Computed values

PET-MAD-S 1.6 (machine-learned potential) predicts that ordered Rb0.2Cs0.8F in C2/m, no. 12 has an energy of formation of -2.9 eV/atom.